DFT results

compound & symmetry & case & method & remark & result \\
\hline
removal of one iodine atom from an isolated CoI(CO)3 molecule to leave Co(CO)3 & - & - & r²SCAN-D4//ωB97X-D3(BJ) & not checked against measurements; a ground state's spin is unsure & energy required to break the bond at T = 0 K 2.29 eV \\
gas-phase reaction e + TeHCl → TeCl + H⁺ + 2e & - & - & B2GP-PLYP-D3(BJ)//ωB97X-D3(BJ) & not checked against measurements & thermodynamic threshold energy at 0 K 16.05 eV \\
amorphous InGaZnO4 with a low mass density of 4.75 g cm⁻³ & - & Ga atom (with a share of the trapped electrons; neighbours O at 1.84, 1.93 and 1.95 Å; nearest metal Zn at 2.40 Å; 3.74 Å from the defect) at an O vacancy holding one H (charge -1; as H on metal; the missing O was bonded to 1 Ga and 3 Zn; nearest metals Ga at 1.7 Å, Zn at 1.8 Å, Zn at 2.1 Å, Ga at 3.7 Å and In at 3.7 Å) & r²SCAN ΔSCF & not checked against measurements; a learned potential made the glass; it may ionize in a larger cell; metals trap two of the electrons, and in HSE06 such forms are almost never as stable as charge +1; without the cell's charged background, about 0.2 eV higher per unit of positive charge & XPS chemical shift ΔEb of the Ga 2p level relative to its mean in the defect-free film -0.94 eV \\
In2O3 (Ia-3) with Cl on 2.08% of the O sites (9.5×10²⁰ cm⁻³) & - & periodic array of neutral dopants, at the undoped r2SCAN lattice, no spin-orbit coupling & r²SCAN & not checked against measurements & EF − EC 1.197 eV \\
Si(100) 2×1 with both atoms of every dimer bearing one H & - & etch step (*Si)SiF3 + HF(g) + H2O(g) → *SiH + H2O(g) + SiF4(g) (HF breaking the last Si-Si back bond, with H2O as the proton's relay; once the site has reacted with 2 HF), 1.18 nm² surface cell & HSE06-D3(BJ)//r²SCAN+rVV10 & r2SCAN+rVV10 missed its lab check on barriers & intrinsic activation energy (relative to the adsorbed reactant) 1.38 eV; energy of the TS referenced to the separated reactants 0.63 eV; activation energy of the reverse reaction, measured from the adsorbed products 2.43 eV \\
surface-hydroxylated (0001) α-Al2O3 (areal density of bridging OH = 15.3 nm⁻²) & - & Br atom (bonded to Zr; accepting 2 H bonds from O; one of 4 alike) of intact adsorbed ZrBr4, areal coverage of 0.73 per square nanometer & HSE06 ΔSCF on r²SCAN+rVV10 geometries & its lab check passed, but had no case like this & Br 3d5/2 core ionization energy (relative to the vacuum level of the surface with no adsorbate, calibrated using one experimental peak) 72.36 eV \\
rutile (TiO2) & - & Pd(Ti) & r²SCAN with HSE06 band edges & less sure for a partly filled d or f shell; a lower state may be missing; a charge may not be stable; the host's gap is unsure & triple acceptor level (2-/3-) above Ev 2.85 eV; triple acceptor level (2-/3-) below Ec 0.52 eV; transition level (3-/4-) above Ev 3.06 eV; transition level (3-/4-) below Ec 0.31 eV \\
isolated neutral Cr–Nb atom pair & - & pair energy minus the sum of the isolated-atom energies, lowest state found & scalar-relativistic ωB97M-V & not checked against measurements & energy relative to the separated atoms at R = 0.6 Å 920.0 eV; energy relative to the separated atoms at R = 0.7 Å 525.6 eV; energy relative to the separated atoms at R = 0.8 Å 292.8 eV; energy relative to the separated atoms at R = 0.9 Å 166.0 eV; energy relative to the separated atoms at R = 1 Å 95.57 eV; energy relative to the separated atoms at R = 1.1 Å 54.95 eV \\
atomic O adsorbed on GaN(0001), with three Cl for every four top Ga atoms & - & surface concentration 0.95E14 cm-2 & r²SCAN+rVV10 & the slab has an unscreened polarization field; a bond of the surface opens & q_ads (Bader, net) -0.81 e; adsorption-induced vacuum level shift 0.08 eV; absolute value of the Hirshfeld magnetic moment on the adsorbate 0.00 μB \\
perovskite CaTiO3 with 2 La for Ca and 2 Al for Ti in 8 formula units & - & one quasi-random cell, stress-free, space group P1 & r²SCAN+rVV10 & not checked against measurements & mean distance between lanthanum and its coordinating neighbours 2.579 Å; shortest bond distance involving lanthanum 2.407 Å; ECoN(La) 9.5; maximum atomic displacement of La relative to its ideal position 0.13 Å; mean distance between calcium and its coordinating neighbours 2.513 Å; shortest bond distance involving calcium 2.348 Å \\
oxygen interstitial defect in amorphous In-Ga-Zn oxide of metal composition In:Ga:Zn = 1:2:1 & - & at a site where it rests at charge 0 as a peroxide ion, with O bonded to In at 2.11 Å, Zn at 2.11 Å, and O bonded to Ga at 1.85 Å, In at 2.32 Å, Fermi level at the conduction band minimum, against ½O2 & HISS & a learned potential made the glass; not checked against measurements, and a related check on crystals missed; a single hole may be bound too weakly; one site in one model & E_form, charge state -1 -0.33 eV \\
PdAl & P213, cubic & (110) slab, outer planes as cut: AlPd/Al/Al/AlPd at depths of 0.0/0.7/1.1/1.7 Å & rev-vdW-DF2 & not checked against measurements & specific surface energy (at mid-range chemical potentials) 1.91 J/m^2; specific surface energy (Al-poor limit) 2.13 J/m^2; specific surface energy (Al-rich limit) 1.70 J/m^2 \\
w-AlN:La with La at 16.7% of cation sites & - & single-domain (0001) epitaxial film, -1% biaxial strain, alloy modeled by one Al40La8N48 SQS & r²SCAN+rVV10 & not checked against measurements & piezoelectric stress coefficient e33 1.02 C/m2; piezoelectric stress coefficient e31 -0.64 C/m2; piezoelectric stress coefficient e15 -0.64 C/m2; e31,f -0.98 C/m2 \\
gaseous GaI3 & - & - & HSE06-D3(BJ)//r²SCAN+rVV10 & only r2SCAN+rVV10 has a lab check's verdict & energy change on forming the dimer from two monomers, per dimer -0.96 eV \\
gas-phase dissociative electron attachment e⁻ + TeCl(OiPr) → Te(OiPr) + Cl⁻ & - & - & B2GP-PLYP-D3(BJ)//ωB97X-D3(BJ) & not checked against measurements & thermodynamic threshold energy at 0 K -0.84 eV \\
amorphous indium zinc oxide with an atomic In:Zn ratio of 5:1 & - & In atom (neighbours O at 2.05, 2.09, 2.11, 2.18 and 2.23 Å; nearest metal In at 3.26 Å; 2.74 Å from the defect) at an O vacancy (charge +1; the missing O was bonded to 3 In and 1 Zn; nearest metals In at 1.7 Å, Zn at 2.4 Å, In at 2.7 Å, In at 2.9 Å and In at 2.9 Å) & HSE06 on r²SCAN geometries & not checked against measurements; a learned potential made the glass; it may ionize in a larger cell; this method's Ga and In couplings were 30 to 70% too small in two measured radicals; the isotropic part lacks core polarization; this form is never the stable one in HSE06 & ¹¹⁵In hyperfine tensor average (Axx + Ayy + Azz)/3 294 MHz; principal ¹¹⁵In hyperfine coupling constant of least magnitude 284 MHz; ¹¹⁵In A-tensor principal value (middle by absolute value) 284 MHz; largest-magnitude principal value of the ¹¹⁵In hyperfine tensor 315 MHz \\